First-principles data

r2SCAN gives an In atom (with a share of the trapped electrons; neighbours O at 2.09, 2.14, 2.17 and 2.37 Å; nearest metal Ga at 2.91 Å; 1.74 Å from the defect) at an O vacancy (charge 0; the missing O was bonded to 1 In and 2 Ga; nearest metals In at 1.7 Å, Ga at 1.8 Å, Ga at 2.5 Å, Ga at 3.3 Å and In at 3.4 Å) in amorphous In-Ga oxide (In:Ga = 2:1) (remark: a learned potential made the glass; includes a lasting rearrangement of the glass) a change in s-orbital occupation in the atomic sphere relative to the same atom in the defect-free structure of 0.10.